Simulation summary

DFT-LDA run on PdO2F5 (P1), +2.4% uniaxial strain along [001] finished: electronic DOS in a window of about ±0.2 eV centered on the Fermi energy = 0.686 states/eV per atom
rev-vdW-DF2 run on Cu2MoSe4 (I-42m) finished: median energy of optical transitions = 3.028 eV, directionally averaged hole effective mass (harmonic mean) = 0.688 m_0, VRH shear modulus G = 18.94 GPa, Young's modulus (Voigt–Reuss–Hill average) = 46.67 GPa, C11 = 95.51 GPa
LAK run on NdGaO3 (Pnma), +3% biaxial strain in the (001) plane, other dimensions held (remark: doubtful) finished: computed bandgap energy = 2.3 eV [experimental value: unstrained NdGaO3 (Pnma): band gap = 3.8 eV (single crystal)]
r²SCAN run on Ni2PtSi (Pmc21), fixed Ni2GeSi cell (remark: doubtful: a control may not isolate what it is meant to, or may not be quite as described) finished: mean nearest-neighbour (NN) spacing = 2.325 angstrom, average distance from the Pt site to its 6 nearest neighbors = 2.572 angstrom
GLLB-SC run on Ba2CdS3 (Pnma), under +5.4% shear between [100] and [001] finished: computed bandgap energy = 3.7 eV
MACE-MPA-0+D3(BJ) (machine-learned potential) run on CS2 (Pnma), at p = 2 GPa (remark: doubtful: it relaxed to a cell whose proportions differ from the given one's by over 8%) finished: volume = 22 Å³/atom
r²SCAN run on Sn3Ge4Si3 (Imm2), (001)-plane biaxial strain: +1.5% finished: volume = 26 Å³/atom
r²SCAN run on MnSn6 (Cmcm), at p = 4 GPa finished: electronic DOS in a window of about ±0.4 eV centered on the Fermi energy = 0.512 states/eV per atom, electron spin polarization in an energy window around EF = -6.38 %, maximum local spin moment = 3.742 μB
HSE run on TiSTe (I212121) finished: computed direct band gap = 1.445 eV
PET-OMat-S (machine-learned potential) run on BaNiPb3 (I4mm) finished: min. optical phonon freq. at Γ (imag. as negative) = 51.03 1/cm
GGA-PBEsol run on Ba3As2Bi (P-62m) finished: C44 = 17.08 GPa, Poisson's ratio (Hill) = 0.312, polycrystalline longitudinal sound velocity = 3.065 km s⁻¹, transverse sound velocity vt of the polycrystalline aggregate = 1.603 km s⁻¹, Debye temperature (elastic) = 158.9 K
HSE run on BaSrCrNbO6 (F-43m), opposite spins on successive (111) layers finished: computed bandgap energy = 4.0 eV